Calculated properties

formula & symmetry & case & functional & remark & result \\
\hline
KCuHfS₃ & Cmcm & (011) facet & r2SCAN & - & specific surface energy 0.49 J m⁻² \\
PrSbTe & P4/nmm & wavelength: 555, thickness: 200 & PBEsol, for the best-conducting or the mean polarisation & above a zero of ε1 at 1.80 eV that is too damped to count & lowest plasmon energy ħω_p (highest-conductivity or averaged polarization) 15.14 eV \\
Li4WO5 & I4 & - & r2SCAN & - & incompressibility 77 GPa \\
Tb₃Ni₆Ga₂ & Im3̄m & - & phonons alone in r²SCAN, at 300 K & - & electronic mean free path ℓ at T = 300 K calculated with r²SCAN 2.5 nm \\
Tb₂IrZn & P2₁/m & - & r2SCAN & - & crystal density 10.76 g/cm^3; energy above the lowest-energy combination of other phases 11 meV per atom; density of states at the Fermi level 0.68 per eV per atom \\
Mo₂Fe₃Si & R3̄m & - & OFR2 & the magnetic order is undecided & magnetic moment per atom 0.00 Bohr magnetons per atom \\
Mn6FeCo5 & Immm & - & r2SCAN & - & site magnetic moment (max.) 3.18 μB; saturation magnetisation μ_0M_s 1.89 T; spin polarization ratio at the Fermi energy (absolute value) 88 % \\
LaGaTe₂ & Cmcm & (111) facet & r²SCAN+rVV10 & - & specific surface energy 0.60 J m⁻² \\
Ba5Ag2Bi & I4/mcm & gap: HSE06, wavelength: 365, period: 100, width: 30, height: 150 & r²SCAN, with independent particles & - & thin-film refractive index (n) at λ = 365 nm 1.73; imaginary refractive index k of the film at 365 nm 1.94 \\
In₆WO₁₂ & R3̄ & - & r²SCAN+rVV10 & - & heat of formation -2.00 eV atom⁻¹ \\
D019 Fe₃Ge & P6₃/mmc & (112̄0) facet & r2SCAN & - & electron work function 4.20 eV \\
Zn₂OSe & I4̄2d & - & phonons at Γ and the response to a field (r²SCAN) & - & DC dielectric constant specified in the AMSET settings 11.1; effective polar optical phonon energy 46 meV \\
Mg3SeS2 & P-3m1 & - & PBE0 & - & heat of formation -1.53 eV atom⁻¹ \\
Y2ZnTe & R-3m & - & optB86b-vdW & - & theoretical band gap E_g 0.00 eV \\
Cu₂Al₆O₅(BO₃)₄ & Cm & - & r²SCAN+U & - & theoretical smallest direct gap 2.53 eV \\
Zr₃Fe₄Ge₄ & Immm & - & r2SCAN & - & magnetic moment per atom 0.00 Bohr magnetons per atom \\